Calculations on PbCl2-type ThS2 in Pnma with r2SCAN + spin-orbit coupling yield a undoped carriers of each sign (900 K) of 2e+16 per cm³.
With r2SCAN + spin-orbit coupling, we obtain for FeAl3 in P42/mnm (remark: The undoped crystal's own electrons and holes change the coefficient by 10 μV/K or more up to 10¹⁸ per cm³ at 300 K, up to 10¹⁹ at 600 K and up to 10²⁰ at 900 K, and the second set's often at heavier doping and lower temperature too. Those values hang on the gap, and on giving electrons and holes the same relaxation time. HSE06 gives these bands a gap of 0.65 eV) a undoped carriers of each sign (300 K) of 2.1e+17 per cm³, a undoped carriers of each sign (600 K) of 9.8e+18 per cm³ and a undoped carriers of each sign (900 K) of 5.3e+19 per cm³.
With HSE06 + spin-orbit coupling, we obtain for TlCuZrS3 in Cmcm a undoped carriers of each sign (900 K) of 1.6e+16 per cm³.
Calculations on Sc2Ir5SiB2 in P4/mbm with HSE06 + spin-orbit coupling yield a undoped carriers of each sign (300 K) of 4.6e+21 per cm³, a undoped carriers of each sign (600 K) of 4.7e+21 per cm³ and a undoped carriers of each sign (900 K) of 4.7e+21 per cm³.
Calculations on Ag2MgSnSe4 in I-42m with HSE06 + spin-orbit coupling yield a undoped carriers of each sign (600 K) of 1.4e+15 per cm³ and a undoped carriers of each sign (900 K) of 7.7e+16 per cm³.
Calculations on TlDySe2 in R-3m with r2SCAN + spin-orbit coupling yield a undoped carriers of each sign (900 K) of 1.8e+16 per cm³.
With HSE06 + spin-orbit coupling, we obtain for Ba3SrCa2Te6 in C2/m a undoped carriers of each sign (900 K) of 3.8e+14 per cm³.
Calculations on SnNS in P21/c with HSE06 + spin-orbit coupling yield a undoped carriers of each sign (900 K) of 9.3e+14 per cm³.